First-principles data

We ran DFT-LDA on a Ga(Al) center in AlRuTi2 [#123] (25% Ga) (remark: doubtful: the average over energy may be far from the value at the Fermi level itself, and can even change the other way) and found that its density of states within about 0.4 eV of the Fermi level is 0.827 states/eV per atom.
We ran rev-vdW-DF2 on a two-dimensional crystal of ZrHf3Se6S2 and found that its ionization potential is 5.91 eV.
We ran LAK on the (0001) face of t-tellurium (8.0 Å film) (remark: doubtful: it includes the strain energy of another functional's geometry) and found that its surface energy is 0.60 J/m².
We ran DFT-LDA on a sheet of GeBiSbTe4 [R3m] (1 layer) (remark: doubtful) and found that its ionization potential is 4.80 eV.
We ran GGA-PBE on the (11-20) face of NbTaC [#156] (6.3 Å film) and found that its surface energy is 3.32 J/m².
We ran MACE-MPA-0+D3(BJ) (machine-learned potential) on a neutral O vacancy (site 3 of 4) in GeSiO4 [P21] (24-atom cell, from the pure elements) and found that its defect formation energy is 4.51 eV.
When a Sn(Mg) center (site 2 of 7) in GaMg14Ba [#38] (1.79% Sn) is calculated with r²SCAN, the density of states within about 0.4 eV of the Fermi level is 0.448 states/eV per atom.
When the (100) face of Al2YN3 [#11] (11.1 Å film) is calculated with r²SCAN, the mean distance to the nearest neighbour is 1.948 Å, the distance between the film's outermost nuclei is 9.987 Å and the shortest distance between two atoms is 1.808 Å.